Computed values

Ni<sub>Y</sub> in rhombohedral yttrium oxyfluoride was studied in r2SCAN meta-GGA (remark: this charge state isn't settled), where its Bader charge of the Ni atom in charge state +3 equals 1.61 e.